Calculated properties

When Sc₈C₂N₃ (No. 12) is calculated with r2SCAN meta-GGA, the nearest neighbours (Sc–C) is 2.20 Å and the nearest neighbours (Sc–N) is 2.22 Å. When BiNbO4 (Cmc21) is calculated with r2SCAN meta-GGA, the nearest neighbours (Nb–O) is 1.85 Å and the nearest neighbours (Bi–O) is 2.26 Å. When Y₂Cu(SO₄)₂(TeO₃)₂ (No. 2) is calculated with r2SCAN meta-GGA, the nearest neighbours (S–O) is 1.46 Å, the nearest neighbours (Te–O) is 1.89 Å, the nearest neighbours (Cu–O) is 1.94 Å and the nearest neighbours (Y–O) is 2.27 Å. We ran r2SCAN+rVV10 on Sr₂RhGe (No. 160) and found that its nearest neighbours (Rh–Ge) is 2.47 Å, its nearest neighbours (Sr–Ge) is 3.22 Å and its nearest neighbours (Sr–Rh) is 3.22 Å. We ran r2SCAN+U on BiNi₂BP₂O₁₀ (No. 11) and found that its nearest neighbours (B–O) is 1.47 Å, its nearest neighbours (P–O) is 1.52 Å, its nearest neighbours (Ni–O) is 2.03 Å and its nearest neighbours (Bi–O) is 2.14 Å. When Sr₂MnNbO₆ (No. 87) is calculated with r2SCAN meta-GGA, the nearest neighbours (Mn–O) is 1.88 Å, the nearest neighbours (Nb–O) is 1.97 Å and the nearest neighbours (Sr–O) is 2.61 Å. When CsCdAs (P4/nmm) is calculated with r2SCAN+rVV10, the nearest neighbours (Cd–As) is 2.80 Å and the nearest neighbours (Cs–As) is 3.60 Å. When Sc5SbS4 (Immm) is calculated with r2SCAN meta-GGA, the nearest neighbours (Sc–S) is 2.57 Å and the nearest neighbours (Sc–Sb) is 2.70 Å. We ran r2SCAN+rVV10 on LiY(BH₄)₄ (lithium yttrium borohydride) (No. 111) and found that its nearest neighbours (B–H) is 1.20 Å, its nearest neighbours (Li–H) is 2.03 Å and its nearest neighbours (Y–H) is 2.30 Å. We ran r2SCAN meta-GGA on HfZr₃O₈ (No. 1) and found that its nearest neighbours (Hf–O) is 2.03 Å and its nearest neighbours (Zr–O) is 2.04 Å. When Ba2BiIrO6 (P-1) is calculated with r2SCAN meta-GGA, the nearest neighbours (Ir–O) is 1.97 Å, the nearest neighbours (Bi–O) is 2.30 Å and the nearest neighbours (Ba–O) is 2.76 Å. We ran r2SCAN meta-GGA on Ca₂Ga₂O₅ (No. 46) and found that its nearest neighbours (Ga–O) is 1.82 Å and its nearest neighbours (Ca–O) is 2.31 Å.